Computed values

MnNb3S6 (space group P3m1) / r2SCAN+rVV10 / density: 4.83 g/cm³ / energy above competing phases: 143 meV/atom / cohesive energy: 5.42 eV/atom / states at Fermi level: 0.29 per eV per atom; vs measured: MnNb3S6 (P6322): density = 4.78 g/cm³ (X-ray)
cubic Sc₂HfSi₃O₁₁ (space group Pn3̄) / r2SCAN / density: 5.71 g/cm³ / energy above competing phases: 239 meV/atom / cohesive energy: 6.72 eV/atom
monoclinic ReFeNi₂ (space group C2/m) / r2SCAN / density: 12.31 g/cm³ / energy above competing phases: 75 meV/atom / cohesive energy: 5.42 eV/atom / states at Fermi level: 0.60 per eV per atom
ScRu2Ge (space group Fm-3m) / r2SCAN / density: 9.07 g/cm³ / cohesive energy: 5.68 eV/atom / states at Fermi level: 0.871 per eV per atom
orthorhombic Cu₇O₃ (space group Cmce) / r2SCAN / density: 6.60 g/cm³ / energy above competing phases: 51 meV/atom / cohesive energy: 3.99 eV/atom
rhombohedral ZnNi₃FeRuO₈ (space group R3m) / r2SCAN+U / density: 5.92 g/cm³ / energy above competing phases: -1 meV/atom
monoclinic Ti₂Ru₂Si (space group P2₁/m) / r2SCAN / density: 7.69 g/cm³ / energy above competing phases: 27 meV/atom / cohesive energy: 6.20 eV/atom / states at Fermi level: 0.19 per eV per atom
orthorhombic YCuZrS₄ (space group Imma) / r2SCAN / density: 4.06 g/cm³ / energy above competing phases: 8 meV/atom / cohesive energy: 5.33 eV/atom
monoclinic AcThFe₄Ge₄ (space group C2/m) / r2SCAN / density: 8.64 g/cm³ / energy above competing phases: 32 meV/atom / cohesive energy: 4.77 eV/atom / states at Fermi level: 0.37 per eV per atom
tetragonal MgGa₂SiAs₄ (space group P4̄2m) / r2SCAN+rVV10 / density: 4.46 g/cm³ / energy above competing phases: 61 meV/atom / cohesive energy: 3.48 eV/atom
monoclinic CuW₂O₆ (space group P2₁/c) / r2SCAN / density: 7.44 g/cm³ / energy above competing phases: 77 meV/atom / cohesive energy: 6.08 eV/atom / states at Fermi level: 0.10 per eV per atom
triclinic AuSbO (space group P1̄) / r2SCAN+rVV10 / density: 9.93 g/cm³ / energy above competing phases: 68 meV/atom / cohesive energy: 3.90 eV/atom / states at Fermi level: 0.16 per eV per atom
monoclinic SbNS₂F₆ (space group C2/m) / r2SCAN+rVV10 / density: 3.26 g/cm³ / energy above competing phases: 73 meV/atom / cohesive energy: 3.53 eV/atom
rhombohedral rubidium lead trichloride (space group R3m) / r2SCAN+rVV10 / density: 2.70 g/cm³ / cohesive energy: 3.19 eV/atom
tetragonal Mg₄Ni₂GeO₈ (space group I4/mmm) / r2SCAN+U / density: 4.71 g/cm³ / energy above competing phases: 12 meV/atom
triclinic BaMgWO₅ (space group P1̄) / r2SCAN / density: 5.67 g/cm³ / cohesive energy: 6.08 eV/atom